Computed values

Within r²SCAN, Sr3Ca2Pd2 [C2/m] is found to have an electrons per atom (filled shells, Pd 4d) of 9.7 and a band centre from the Fermi level (filled shells, Pd 4d) of -2.86 eV.